Computed values

formula & space group & system & functional & remark & result \\
\hline
β-ZrF4(100) & - & reaction Zr* + 4 F* + H2O(g) → Zr vacancy + ZrF3(OH)(g) + HF(g) at a top Zr atom (originally bonded to 6 F), 1.54 nm² cell & r2SCAN+rVV10 & this method missed its lab check on which materials etch & overall reaction energy per atom removed 3.98 eV \\
monoclinic HfO2 & P21/c & C on O's site next to S on O's site, charge -1, spin 1/2, on the O site with 4 Hf at a mean 2.20 Å and the O site with 3 Hf at a mean 2.08 Å, about C1 symmetry, nucleus: S with 4 Hf at 2.37 to 3.02 Å, 1 C at 2.39 Å and 1 O at 2.70 Å, part of the defect, 2.39 Å from the atom with the most spin & r2SCAN on HSE06 geometries & this charge is never the stable one; the sign means little, as η is near 1 & quadrupole coupling eQVzz/h of ³³S 11.8 MHz \\
the reaction MoO2Cl2* → MoOCl2* + O* on Mo(321) precovered with 5.4 Al per nm² & - & 1.11 nm² cell & harmonic transition-state theory on r2SCAN+rVV10//rev-vdW-DF2 & the same calculation in rev-vdW-DF2 missed its lab check on clean surfaces' barriers; it may split as it lands; may be too fast, as any rise to the separated fragments isn't counted & log10 of the forward rate constant in s⁻¹ (200 °C) 7.9; log10 of the forward rate constant in s⁻¹ (300 °C) 8.8; log10 of the forward rate constant in s⁻¹ (400 °C) 9.4 \\
c-BN & - & complex formed by a missing boron atom and silicon on the boron site, defect charge 0, Cs point symmetry & r2SCAN & - & mean distance from Si to 2 N neighbours (for the defect's Si) 1.659 Å; net spin moment 2 μB \\